First-principles data

With r2SCAN+SOC, we obtain for NaTa(BO<sub>3</sub>)<sub>2</sub> in R-3, no. 148 a SOC-induced valence-band spin splitting of 0.00 meV, an α (VB spin splitting) of 0.00 eV Å, a conduction-band spin splitting of 0.00 meV and a conduction band spin splitting parameter α<sub>c</sub> of 0.00 eV Å.
With r2SCAN, we obtain for YScO<sub>2</sub>(O<sub>2</sub>) in Cm, no. 8 a dE_g/dP of 16.5 meV/GPa, a calculated slope of E<sub>g</sub> versus the natural logarithm of volume of -2.82 eV, a calculated dE_g^dir/d ln V of -3.17 eV and a K of 171 GPa.
With r2SCAN+U, we obtain for orthorhombic TmMnO<sub>3</sub> a nearest-neighbour bond length d(Mn–O) of 1.91 angstrom and a nearest-neighbour bond length d(Tm–O) of 2.19 angstrom.
With r2SCAN, we obtain for BaSbO<sub>3</sub> in R-3, no. 148 an E<sub>form</sub> of -2.2 eV per atom.
With r2SCAN, we obtain for ScP<sub>2</sub>O<sub>7</sub> in P2<sub>1</sub>, no. 4 a shear elastic modulus of 25.7 GPa, an elastic modulus (E) of 66.8 GPa, a Poisson's ratio ν of 0.30, a ρ of 2.43 g cm⁻³, a K of 48.8 GPa and an elastic anisotropy (universal index) of 2.6.
Calculations on ordered PdSn<sub>0.75</sub>Ge<sub>0.25</sub> in Pm, no. 6 with r2SCAN yield a hyperbolic bandwidth of 0.00 eV and an average interband contribution to Im(ε) in the 800–2500 nm range of 32.
With r2SCAN, we obtain for TaNbW in Cmcm, no. 63 a ⟨q<sub>Bader</sub>⟩(Ta) of 0.29 e, a ⟨q<sub>Bader</sub>⟩(Nb) of 0.49 e and a ⟨q<sub>Bader</sub>⟩(W) of -0.78 e.
With r2SCAN+U, we obtain for Na<sub>2</sub>CrF<sub>5</sub> in C2/c, no. 15 a nearest-neighbour bond length d(Cr–F) of 1.89 angstrom and a nearest-neighbour bond length d(Na–F) of 2.20 angstrom.